Calculated properties

- Li2Mn3S4 (space group Pban): r2SCAN+rVV10 density 2.84 g/cm3, decomposition energy ΔE$_{d}$ (compound minus competing phases) 97 meV per atom, energy of cohesion 4.02 eV/atom
- KNi$_{2}$As$_{2}$ (space group No. 139): r2SCAN meta-GGA ΔE$_{f}$ -0.44 eV/atom
- HfTiAl (space group P63/mmc): r2SCAN meta-GGA mean atomic volume 18.3 Å³ per atom
- Cs4ICl3 (space group P4/mmm): HSE06 hybrid DFT computed band gap 4.76 eV